DFT results

compound	symmetry	case	functional	remark	result
ferroelectric lithium niobate	-	substitutional rhodium impurity at the lithium site (Rh_Li)	r²SCAN	the spin is unsure	m_loc(Rh), q = +5, PAW-sphere projection 1.35 μB; m_loc(Rh), q = +4, PAW-sphere projection 1.12 μB; m_loc(Rh), q = +3, PAW-sphere projection 0.66 μB; m_loc(Rh), q = 0, PAW-sphere projection 1.54 μB
InAl3P4	P-43m	Rh on In's site, an ordered alloy	r²SCAN	the spin is unsure	m_loc(Rh), q = -2, PAW-sphere projection 0.97 μB